Q: What does DFT-r2SCAN give for Zn4TeS3 (P-43m)?
A: The highest zone-centre vibration of the computed cell is 291.5 cm⁻¹ and the energy of mixing from ZnTe and ZnS in the F-43m structure is 55.35 meV/atom.

Q: What does DFT-PBE give for oxygen-site nitrogen (N_O) in alpha-alumina (R-3c) (1 in every 24 substituted)?
A: The lattice constant a is 4.814 Å, the lattice constant c is 13.14 Å, the mean distance from the doped site to its 4 nearest neighbours is 1.968 Å and the change in volume per atom is 0.652 %.

Q: What does DFT (LDA) give for YBaCuFeO5 (P4mm) (remark: doubtful)?
A: The density of states within about 0.4 eV of the Fermi level is 0.415 states/eV per atom and the spin polarisation near the Fermi level is -24.27 %.

Q: What does LDA (VWN) give for a (001)-oriented film of FeNi (~8 Å thick ({311} of the parent cubic lattice), outermost Fe replaced by Ru)?
A: The net magnetic moment is 1.0 μB/atom.